Simulation summary

According to HSE06 on r2SCAN geometries, an O atom (bonded to 3 In and 1 Zn; 3.21 Å from the defect) at an O vacancy holding one H (charge -1; as H on metal; the missing O was bonded to 2 In and 2 Zn; nearest metals Zn at 2.1 Å, Zn at 2.2 Å, In at 2.5 Å, In at 2.5 Å and In at 3.2 Å) in amorphous ternary oxide containing indium and zinc in a mole ratio of 2 to 1 (remark: such values missed their lab check; a learned potential made the glass; the structure isn't a minimum in HSE06; it may ionize in a larger cell; metals trap two of the electrons, and in HSE06 such forms are almost never as stable as charge +1; includes a lasting rearrangement of the glass) has a C_Q(¹⁷O) of 2.80 MHz. At the level of a mean-field microkinetic model on r2SCAN+rVV10//rev-vdW-DF2 (worse than guessing on published processes), thermal ALD of MoSi$_2$ on Mo/Si-terminated tetragonal MoSi$_2$(110) from MoF$_6$, then Si$_2$H$_6$ (doses: 10 Pa for 2 s then 100 Pa for 10 s, with 5 s purges) (remark: this model missed its lab check; some by-products' volatility is assumed; saturation is unsure, as dense layers rebuild the surface; self-limited growth; the amount may depend on the film's assumed reach) shows a net Mo gain per ALD cycle at a substrate temperature of 300 °C of 0.58 atoms/nm², a net Si gain per ALD cycle at a substrate temperature of 300 °C of 1.2 atoms/nm², a net Mo gain per ALD cycle at a substrate temperature of 400 °C of 2.3 atoms/nm² and a net Si gain per ALD cycle at a substrate temperature of 400 °C of 4.6 atoms/nm². At the r2SCAN+rVV10 level, the anatase polymorph of TiO$_2$ with 1 In and 1 Sb incorporated substitutionally at Ti sites for every 16 formula units (lowest-energy configuration found, zero stress, space group P1, axes of the ideal anatase cell with a ≤ b) (remark: not checked against measurements; functionals disagree on whether it's polar; the cell is polar, so this may be a frozen ferroelectric's response; includes local shifts around the defects) shows an ionic polarization P$_{ion}$ (nominal charges) of 1.3 μC cm⁻². At the HSE06 (partly with r2SCAN force constants) + T-matrix and Boltzmann transport level, V on Ga's site in beta-Ga2O3 (C2/m) (octahedral Ga site, charge +2, no free-carrier scattering, 1e20 defects/cm³) (remark: the same calculation in r2SCAN missed its lab check on dopants that give free carriers; the defect's scattering is probably a little low; the change in the bonds probably reaches beyond the atoms calculated; the longest shear waves are probably too slow) shows a mean phonon-defect scattering rate at 1 THz (force-constant perturbation only) of 1.5 ns⁻¹. According to LAK on r2SCAN geometries, an O atom (bonded to 2 Ga and 1 Zn; 2.80 Å from the defect) at interstitial H (charge +1; as a hydroxyl; nearest metals Ga at 2.2 Å, Ga at 2.4 Å, Ga at 2.6 Å, Ga at 3.1 Å and Zn at 3.3 Å) in amorphous Ga-Zn oxide (Ga:Zn = 2:1) (remark: such values missed their lab check; a learned potential made the glass) has a C_Q(¹⁷O) of 4.04 MHz. According to HSE06 hybrid DFT, a substitutional strontium impurity at the zirconium site paired with a vacant oxygen site in monoclinic ZrO$_2$ (P2$_1$/c, monoclinic) (charge +1, spin 1/2, on the O site with 3 Zr at a mean 2.09 Å, about C1 symmetry, nucleus: Zr with 7 O at 2.04 to 2.19 Å, 2.17 Å from the atom with the most spin) (remark: this charge is never the stable one) has a quadrupole interaction constant eQV_zz/h for zirconium-91 of -26.0 MHz, an asymmetry parameter η of 0.25, a Voronoi spin population of the atom of -0.015 electrons, an integrated s spin density inside the atomic PAW sphere of -0.003 electrons, a spin-up minus spin-down p occupation in the atom's PAW sphere of -0.001 electrons and an atomic d spin population ρ$_d$ (PAW sphere) of -0.011 electrons. According to HSE06 on r2SCAN geometries, an O atom (bonded to 4 In; 3.07 Å from the defect) at an O vacancy (charge +2; the missing O was bonded to 2 In and 1 Ga; nearest metals In at 2.3 Å, In at 2.4 Å, Ga at 3.3 Å, In at 3.4 Å and In at 3.6 Å) in amorphous ternary oxide containing indium and gallium in a mole ratio of 1 to 1 (remark: such values missed their lab check; a learned potential made the glass) has a C_Q(¹⁷O) of -1.87 MHz. At the DFT (PBEsol) level, tetragonal (P42/nmc) Hf$_{0.5}$Zr$_{0.5}$O$_2$:La with La at a cation-site fraction of 12.5% and compensating V_O at an O-site fraction of 3.12% (ε$_{xx}$ = ε$_{yy}$ = -2% referred to the polar phase's (001) plane, this phase's own lowest-energy orientation, one SQS realization, Hf$_{14}$Zr$_{14}$La$_4$O$_{62}$) (remark: the same calculation in r2SCAN+rVV10 missed its lab check; the tetragonal cell is distorted, and is tetragonal only on average) shows a relative energy ΔE (vs. monoclinic film) of -36.4 meV per formula unit. According to r2SCAN with semicore states, a Zn atom (bonded to 4 O at 1.91 to 2.08 Å) in amorphous multicomponent oxide with In, Ga and Zn cations in a mole ratio of 1:4:1 (no defects, quench #7) (remark: such values missed their lab check; a learned potential made the glass) has an electric quadrupole interaction constant C_Q(⁶⁷Zn) of 49.9 MHz. At the r2SCAN+rVV10 level, the band of the Si-H stretch of SiH bonded to three Si (one mode per cell) at the reacting site after the step N-H* + Hf(NEtMe)4 → N-Hf(NEtMe)3* + HNEtMe on Si(100)-(2×1):H,NH$_2$ (one of each per dimer, NH$_2$ at the same end of every dimer in a row) (1.2 nm² surface cell) (remark: the product may have lower forms) shows an average length of the stretching bonds of 1.490 Å and a longitudinal Cartesian force constant between the bonded atoms of 16.2 eV/Å². At the B2GP-PLYP-D3(BJ)//ωB97X-D3(BJ) level, the gas-phase dissociative ionization e⁻ + WCl5(SMe) → WCl5 + SMe⁺ (rearranged) + 2 e⁻ (remark: not checked against measurements) shows a thermochemical reaction threshold ΔE(0 K) of 9.67 eV. At the ωB97X-V level, the reactant complex of the gas-phase reaction Mo(N(CH3)2)4 + cyclo[NHSiH2NHSiH2] → Mo(cyclo[NSiH2NHSiH2])(N(CH3)2)3 + HN(CH3)2 (singlet; second reactant: a molecular model of a silazane ring of two Si; surface modeled: silicon nitride) shows a N–Si distance for the extra bond between the two reactants of 2.01 Å, an order of the additional nitrogen-silicon bond between the two reacting species from Mayer analysis of 0.56 and a Hirshfeld group charge Q of the atoms originating from the first reactant of 0.22 e.